Calculated properties

compound  space group  system  theory  remark  energy of formation [eV]
cubic Mg2Si  -  neutral Mg-site vacancy, 24-atom cell, Si-rich  r2SCAN  doubtful  1.80
TaNbC  P3m1, #156  neutral Ta-site vacancy, 27-atom cell, from the pure elements  PET-MAD-S 1.6 (machine-learned potential)  -  4.75
Sb2SSeI2  Pmn21, #31  neutral Sb on the S site, 24-atom cell, from the pure elements  PBE+D3(BJ)  -  1.71
B2 NiAl  Pm-3m, #221  neutral Al-site vacancy, 32-atom cell, Ni-rich  r2SCAN  -  1.40
Ga5InN6  P3m1, #156  neutral N-site vacancy (site 5 of 6), 48-atom cell, from the pure elements  PBE+D3  doubtful: it includes the strain energy of another functional's geometry  3.30
Ge5Si7  Cm, #8  neutral Ge-site vacancy (site 5 of 5), 36-atom cell, Si-rich  PBEsol  -  2.72
TiS2  P-3m1, #164  neutral S-site vacancy, 27-atom cell, S-rich  PBE+D3(BJ)  -  2.29
ScInN2  R-3m, #166  neutral N-site vacancy (next to 6 Sc), 32-atom cell, from the pure elements  PET-OMat-S (machine-learned potential)  -  3.86
LaLuO3  P-3m1, #164  neutral Lu-site vacancy, 30-atom cell, from the pure elements  PBEsol  -  12.33
HfZrSi2O8  I-4m2, #119  neutral Si-site vacancy (site 2 of 2), 36-atom cell, from the pure elements  r2SCAN+rVV10  doubtful: it includes the strain energy of another functional's geometry  15.97
In2Bi  P-6m2, #187  neutral In-site vacancy (11-fold site), 27-atom cell, Bi-rich  PBEsol  -  0.51
HfTi3O8  Cm, #8  neutral O-site vacancy (site 4 of 8), 36-atom cell, from the pure elements  r2SCAN  doubtful: it includes the strain energy of another functional's geometry  6.17